Formula; Theory; Specific interfacial energy [J m-2]
ErGa2/AlGaAs2(001) metal-semiconductor junction; DFT-r2SCAN; 0.19
Mo3Si/H-terminated diamond(110) metal-semiconductor junction; DFT-r2SCAN; 1.19